First-principles data

rev-vdW-DF2 gives the (11-20) surface plane of ZrMoN$_{2}$ (P-6m2) (9.0 Å thick layer) a work function of 4.0 eV.
PBEsol gives a neutral bismuth-on-tin antisite defect in Cu$_{2}$SnBi (P-6m2) (32 atoms per supercell) a density of states N(E) averaged over approximately E$_{F}$ ± 0.4 eV of 0.366 states/eV per atom.
PBE predicts that the (010) surface plane of ScNiSi (Pnma) (6.0 Å thick layer) has a surface energy of 1.9 J m⁻².
r2SCAN predicts that Fe substituting for Co in half-Heusler HfCoBi (F-43m) (1 in 8) has a cell parameter a of 6.156 angstrom, a doped-site bond distance d$_{avg}$, averaged over the 8 nearest neighbours of 2.680 angstrom and a relative change in volume per atom of 0.647 %.